formula	space group	system	method	result
Cs2USe4	I4/mmm, tetragonal	-	hybrid DFT (HSE06)	formation energy -1.34 eV per atom
SnCd2HgS4	I-42m	-	rMS-RPBEl	calculated smallest direct gap 1.688 eV
SrTl2As2	R-3m, rhombohedral	-	DFT (r2SCAN)	volume 30.3 Å³ per atom
Ru2CoAl3	Cmmm, orthorhombic	-	SevenNet-0 (machine-learned potential)	bulk modulus 170 GPa
nickel monosilicide	Pmmn, orthorhombic	+5.4% shear, axes [010] and [100]	PET-MAD-S 1.6 (machine-learned potential)	energy relative to the unstrained cell 10.50 meV/atom; shear stress 5.554 GPa
BaCu2O3	Cmmm	+1% biaxial strain in the (001) plane, other dimensions held	DFT (r2SCAN)	calculated band gap 0.00 eV
In4AlP4Sb	Imm2, orthorhombic	biaxial ε∥ = +1.5%, (001) plane	DFT (r2SCAN)	onset of strong absorption (10 per μm) 2.187 eV; reflectance at 589 nm 33.42 %; refractive index at 589 nm 3.693; refractive index at 193 nm 1.245; extinction coefficient at 193 nm 2.468
corundum-type vanadium sesquioxide	R-3c, rhombohedral	biaxial ε∥ = -1%, (11-20) plane	DFT (LDA)	net magnetic moment 0.44 μB per atom
FeGaAl	I4mm	-	DFT (LDA)	volume 12.2 Å³ per atom
MgErIr4	F-43m	-	HSE12s	density of states within about 0.2 eV of the Fermi level 0.644 states/eV per atom; spin polarisation near the Fermi level 27.95 %; largest spin moment on one atom 3.052 μB
Ca2MnO3	Immm, orthorhombic	under uniaxial strain of +2.4% in the [010] direction	DFT (r2SCAN)	largest spin moment on one atom 4.497 μB; energy relative to the unstrained cell 3.936 meV/atom; uniaxial stress, positive in tension 4.152 GPa
Pt7Al	Fm-3m, cubic	under uniaxial strain of +2% in the [111] direction	DFT (r2SCAN)	lattice constant a 7.856 Å; density 19.08 g/cm³; mean distance to the nearest neighbour 2.753 Å; shortest distance from Pt to its first shell of neighbours 2.753 Å; longest distance from Pt to its first shell of neighbours 2.802 Å; mean transverse strain -0.671 %